{"formula": "Sc₂CoRu₂Ir", "sg": "C2/m", "xc": "PBEsol", "density of states within about 0.4 eV of the Fermi level [states/eV per atom]": 0.990, "spin polarisation near the Fermi level [%]": -11.37, "shear modulus (Hill average) [GPa]": 69.02, "Young's modulus (Hill average) [GPa]": 186.2, "highest zone-centre vibration of the computed cell [cm⁻¹]": 306.5, "largest spin moment on one atom [μB]": 0.516}
{"formula": "Pd₂InHf", "sg": "Cmmm", "xc": "HSE12s", "density of states within about 0.4 eV of the Fermi level [states/eV per atom]": 0.365}
{"formula": "Y2MnRe3Al4C2", "sg": "Fmmm", "case": "on the lattice of Y2MnFe3Al4C2", "xc": "PBEsol", "density of states within about 0.4 eV of the Fermi level [states/eV per atom]": 0.505, "spin polarisation near the Fermi level [%]": -2.69, "largest spin moment on one atom [μB]": 0.917}
{"formula": "TaPt₂S₃Te₂Se", "sg": "Cm", "xc": "mBEEF", "density of states within about 0.4 eV of the Fermi level [states/eV per atom]": 0.381}
{"formula": "CaAuAgSiGe", "sg": "C2221", "xc": "LDA", "density of states within about 0.4 eV of the Fermi level [states/eV per atom]": 0.294}
{"formula": "Pd4AuAl", "sg": "P-1", "xc": "LAK", "density of states within about 0.4 eV of the Fermi level [states/eV per atom]": 0.500}
{"formula": "Nb₁₀MnRe", "sg": "I4/mmm", "xc": "HSE06", "density of states within about 0.4 eV of the Fermi level [states/eV per atom]": 0.775}
{"formula": "Pd₆FeCoAg₄", "sg": "I4/mmm", "xc": "GAM", "remark": "not the ground state", "density of states within about 0.4 eV of the Fermi level [states/eV per atom]": 0.723, "spin polarisation near the Fermi level [%]": -54.46, "largest spin moment on one atom [μB]": 3.378}
{"formula": "Y₃AlN", "sg": "Pm-3m", "xc": "PBEsol", "density of states within about 0.4 eV of the Fermi level [states/eV per atom]": 0.378, "shear modulus (Hill average) [GPa]": 71.65, "Young's modulus (Hill average) [GPa]": 171.9, "elastic constant C11 [GPa]": 200.8, "elastic constant C12 [GPa]": 42.71, "elastic constant C44 [GPa]": 67.10}
{"formula": "Co₃PtSi₈", "sg": "Pm-3m", "xc": "r²SCAN-L", "density of states within about 0.4 eV of the Fermi level [states/eV per atom]": 0.321}
{"formula": "La6As2SbBi3", "sg": "C2/m", "case": "at 6 GPa", "xc": "HISS", "density of states within about 0.4 eV of the Fermi level [states/eV per atom]": 0.098}
{"formula": "Al₆N₄PAs", "sg": "P3m1", "case": "with the lattice vectors of Ga₆N₄PAs", "xc": "MGGAC", "density of states within about 0.4 eV of the Fermi level [states/eV per atom]": 0.042}
{"formula": "V₃MoSe₂Te₆", "sg": "P3m1", "case": "with the lattice vectors of W₃MoSe₂Te₆", "xc": "SCAN", "density of states within about 0.4 eV of the Fermi level [states/eV per atom]": 0.381, "spin polarisation near the Fermi level [%]": 13.46, "largest spin moment on one atom [μB]": 1.308}
{"formula": "LuScIn₄S₈", "sg": "C2/m", "case": "-2% equibiaxial strain in (010)", "xc": "HSE06", "density of states within about 0.4 eV of the Fermi level [states/eV per atom]": 0.338, "energy relative to the unstrained cell [meV/atom]": 4.334, "mean in-plane stress, positive in tension [GPa]": -1.425}
{"formula": "Ba₂SrMnReO₈", "sg": "R3m", "xc": "PBEsol", "density of states within about 0.4 eV of the Fermi level [states/eV per atom]": 0.433, "spin polarisation near the Fermi level [%]": 77.53, "highest zone-centre vibration of the computed cell [cm⁻¹]": 871.9, "largest spin moment on one atom [μB]": 1.933}
{"formula": "ZrNbWN3", "sg": "P-3m1", "xc": "r²SCAN+rVV10", "density of states within about 0.4 eV of the Fermi level [states/eV per atom]": 0.366}
{"formula": "cobalt dioxide", "sg": "R-3m", "xc": "rVV10", "density of states within about 0.4 eV of the Fermi level [states/eV per atom]": 0.865, "spin polarisation near the Fermi level [%]": -55.36, "largest spin moment on one atom [μB]": 0.668}
{"formula": "PdPtNi₂Te₈", "sg": "C2/m", "xc": "HSE06+D3(BJ)", "density of states within about 0.4 eV of the Fermi level [states/eV per atom]": 0.387, "highest zone-centre vibration of the computed cell [cm⁻¹]": 236.8, "energy of mixing from PtNiTe4 and PdNiTe4 in the P2/m structure [meV/atom]": 0.901}
{"formula": "Mg₂PtAuGa", "sg": "C2/c", "xc": "PBEsol", "density of states within about 0.4 eV of the Fermi level [states/eV per atom]": 0.306, "shear modulus (Hill average) [GPa]": 44.03, "Young's modulus (Hill average) [GPa]": 115.1, "highest zone-centre vibration of the computed cell [cm⁻¹]": 285.7, "Poisson's ratio (Hill average)": 0.308, "longitudinal speed of sound in a polycrystal [km/s]": 4.098}
{"formula": "Ti₆NbAlC₄", "sg": "P-6m2", "xc": "r2SCAN", "density of states within about 0.4 eV of the Fermi level [states/eV per atom]": 0.445}
{"formula": "La₃GeS₂", "sg": "Immm", "xc": "HSE06", "density of states within about 0.4 eV of the Fermi level [states/eV per atom]": 0.276}
{"formula": "Au₂P₂Se₃S", "sg": "P1", "xc": "LDA", "density of states within about 0.4 eV of the Fermi level [states/eV per atom]": 0.238}
{"formula": "Ca6AgAuAl4", "sg": "I4/mmm", "case": "on the lattice of Ca6AgAuIn4", "xc": "SOGGA", "density of states within about 0.4 eV of the Fermi level [states/eV per atom]": 0.553}
{"formula": "N₂Te₃O₂", "sg": "C2/c", "xc": "r²SCAN+D3(BJ)", "remark": "doubtful", "density of states within about 0.4 eV of the Fermi level [states/eV per atom]": 0.155}